At the r2SCAN+D3(BJ) level, the (010) surface plane of SrHOBr (space group C2/m) (film 4.2 angstroms in thickness) shows an ionization potential of 6.38 eV. At the DFT-PBEsol level, the (100) surface plane of Mg$_2$BaO$_3$ (space group Immm) (film 8.9 angstroms in thickness) shows an ionization potential of 4.23 eV. According to vdW-DF3-opt1, a 2D slab of Mg$_2$SeI$_2$ has an ionization potential of 6.34 eV. According to DFT-r2SCAN, the (11$\bar{2}$0) surface plane of PdPtSrO$_6$ (space group P312) (film 5.2 angstroms in thickness) has an ionization potential of 6.56 eV. At the DFT-HSE06 level, the (101) surface plane of tetragonal AlNaH$_4$ (film 4.5 angstroms in thickness) shows an ionization potential of 7.25 eV. According to DFT-r2SCAN, the (11-20) surface of In2GaNSb2 (space group P3m1) (4.1 Å film) has an ionization potential of 5.27 eV. According to DFT-PBEsol, the (010) surface plane of In$_2$RbCsO$_2$ (space group Cm) (film 3.6 angstroms in thickness) (remark: doubtful: the cells may differ in a second way, such as a distortion that only some of them made, so their differences needn't come from the stated change) has an ionization potential of 3.14 eV. According to DFT-PBEsol, the (100) surface plane of CrAsTe (space group Pca2$_1$) (film 12.6 angstroms in thickness) has an ionization potential of 4.83 eV. At the GAM level, the (110) surface plane of HgAg$_2$GeSe$_2$Te$_2$ (space group Fmm2) (film 12.3 angstroms in thickness) (remark: doubtful: the cells may differ in a second way, such as a distortion that only some of them made, so their differences needn't come from the stated change) shows an ionization potential of 5.36 eV. At the N12 level, the (110) surface plane of Au$_2$RbCs (space group Amm2) (film 12.1 angstroms in thickness) shows an ionization potential of 2.53 eV. According to DFT-PBEsol, the (001) surface plane of AmI$_2$ (space group P2$_1$/c) (film 7.6 angstroms in thickness) has an ionization potential of 4.32 eV. At the DFT-HSE06 level, the (100) surface of KHSe3 (space group P-1) (18.9 Å film) shows an ionization potential of 5.33 eV. At the DFT (LDA) level, the (100) surface plane of Sn$_3$K$_2$Te$_5$ (space group C2/m) (film 6.8 angstroms in thickness) shows an ionization potential of 3.67 eV. According to DFT-r2SCAN, a 2D slab of CdI2-type CoBr$_2$ (1 monolayer) has an ionization potential of 6.64 eV. At the DFT-HSE06 level, the (11$\bar{2}$0) surface plane of Ga$_2$In$_2$N$_3$As (space group P3m1) (film 8.9 angstroms in thickness) shows an ionization potential of 4.97 eV. According to DFT-PBEsol, the (11$\bar{2}$0) surface plane of WAl$_2$O$_6$ (space group P$\bar{3}$1m) (film 4.8 angstroms in thickness) has an ionization potential of 7.51 eV. According to MVS, the (010) surface of In3P2As (space group Cc) (18.9 Å film) has an ionization potential of 5.67 eV. At the DFT-PBEsol level, the (101) surface plane of YLiS$_2$ (space group I4$_1$/amd) (film 9.7 angstroms in thickness) shows an ionization potential of 5.85 eV. According to HISS, the (100) surface plane of Sn$_2$Ge$_3$C (space group Imm2) (film 9.7 angstroms in thickness) has an ionization potential of 4.82 eV. At the DFT-r2SCAN level, the (10$\bar{1}$0) surface plane of Zn$_3$Cd$_2$MgS$_6$ (space group P31m) (film 17.6 angstroms in thickness) shows an ionization potential of 6.37 eV. According to AM05, the (11$\bar{2}$0) surface plane of HgMgI$_2$ (space group R$\bar{3}$m) (film 10.2 angstroms in thickness) has an ionization potential of 5.03 eV. At the DFT-r2SCAN level, the (010) surface plane of ZnCd$_2$Se$_3$ (space group Imm2) (film 6.3 angstroms in thickness) shows an ionization potential of 5.67 eV. At the HSEsol level, a 2D slab of HfSn$_2$SiO$_6$ (space group R3) (1 monolayer) shows an ionization potential of 6.25 eV. According to DFT-r2SCAN, the (010) surface plane of Cd$_2$Mg$_2$S$_3$Se (space group Cm) (film 10.3 angstroms in thickness) has an ionization potential of 6.30 eV. At the DFT-HSE06 level, the (010) surface plane of Al$_2$Ga$_3$N$_2$Sb$_3$ (space group Cm) (film 7.7 angstroms in thickness) shows an ionization potential of 5.18 eV. According to DFT-PBEsol, the (100) surface of CsNaHgTe2 (space group I-4m2) (11.9 Å film) has an ionization potential of 4.16 eV. According to PBEsol+D3(BJ), the (100) surface plane of Al$_4$PAs$_2$Sb (space group I$\bar{4}$2m) (film 11.5 angstroms in thickness) has an ionization potential of 5.08 eV. At the HISS level, the (100) surface plane of In$_2$BaTe$_4$ (space group I422) (film 16.9 angstroms in thickness) shows an ionization potential of 6.16 eV. At the HSEsol+SOC level, the (010) surface plane of BaO$_3$ (space group Aea2) (film 7.1 angstroms in thickness) shows an ionization potential of 5.28 eV. At the r2SCAN+D3(BJ) level, the (110) surface plane of Lu$_2$Ge$_2$O$_7$ (space group C2/m) (film 5.4 angstroms in thickness) shows an ionization potential of 7.07 eV. According to DFT (LDA), the (100) surface of Na2ZnPH (space group P21/m) (17.9 Å film) has an ionization potential of 2.17 eV. At the N12-SX level, the (11$\bar{2}$0) surface plane of PbFrCO$_3$F (space group P$\bar{6}$m2) (film 13.5 angstroms in thickness) shows an ionization potential of 6.28 eV.